Calculated properties

At the r²SCAN+rVV10 level, Ca_Sn in 4H-SnS2 (1-in-8 replacement) (remark: doubtful) shows a total spin magnetic moment of the cell of 1.56 μ_B and a highest spin moment of any atom of 0.171 μ_B.

At the DFT (PBEsol) level, Hf_Ti in monoclinic Ti8Co2PdSb4 (titanium cobalt palladium antimonide) (space group C2, monoclinic) (1-in-16 replacement) shows a N(E) within ~0.4 eV of EF of 0.934 states/eV per atom.

At the r2SCAN meta-GGA level, Bi substituting for Sb (next to 1 Al and 3 In) in InAlPSb (space group P3m1) (1 in 18) shows a unit-cell parameter a of 4.249 angstrom, a unit-cell edge length c of 14.06 angstrom, a mean distance between the dopant and its 4 nearest neighbours of 2.764 angstrom and an atomic volume change ΔΩ/Ω0 of 0.205 %.

According to r2SCAN meta-GGA, the (11-20) surface of ScPbIO6 (space group P312) (10.7 Å film) has a ⟨dNN⟩ of 1.926 angstrom, a height difference between the highest and lowest nuclei in the film of 10.37 angstrom and a shortest interatomic distance d_min of 1.767 angstrom.

At the r2SCAN meta-GGA level, a (010) surface slab of Ga3Al2NP4 (about 8 Å thick, orientation given in the ordered crystal's axes, with antimony in place of the outermost phosphorus) shows a CBM depth below vacuum of 3.79 eV.

At the HSEsol level, tetragonal intermetallic Zr2AuZn (space group I4/mmm, tetragonal) shows a N(E) within ~0.4 eV of EF of 0.791 states/eV per atom.

According to r2SCAN meta-GGA, monoclinic Ba2SiSe3S (space group P21, monoclinic) (remark: doubtful) has an average electron effective mass of 0.62 m_0.

At the DFT (PBEsol) level, the (100) surface of CoCrAs2 (space group Pmn21) (10.4 Å film) shows a γ_surf of 1.65 J/m2.

At the PET-OMat-S (machine-learned potential) level, monoclinic Hf2BN (space group P21/m, monoclinic) shows a V/N of 12.3 Å3/atom.

At the DFT (PBEsol) level, orthorhombic intermetallic Hf3Co2CuAu2 (space group Ama2, orthorhombic) shows a formation energy of -0.45 eV per atom.

According to r²SCAN+D3(BJ), neutral S_i in trigonal Hf3TiS4Se4 (space group P-3m1, trigonal) (cell size N_atoms = 36) has a maximum atomic displacement in the host lattice of 1.046 angstrom.

According to SevenNet-l3i5 (machine-learned potential), Ni substituting for Sn in chalcopyrite ZnSnAs2 (space group I-42d) (1 in 8) has a ΔE_sub of 0.92 eV.

According to r2SCAN meta-GGA, orthorhombic Bi4O4TeS (space group Cmmm, orthorhombic) has a calculated bandgap energy of 0.60 eV.

At the r2SCAN meta-GGA level, a (100)-oriented surface of monoclinic Zr2Te (zirconium telluride) (space group C2/m, monoclinic) (22.8-Å-thick slab) shows a vacuum work function of 4.01 eV.

According to r²SCAN+rVV10, the (100) surface of Cd5S4Te (space group I-4m2) (8.5 Å film) has a valence band maximum below the vacuum level of 5.52 eV.

According to optPBE-vdW, the (10-10) surface of LaAg3Zn2 (space group P63/mmc) (11.8 Å film) has a N(E) within ~0.2 eV of EF of 0.497 states/eV per atom.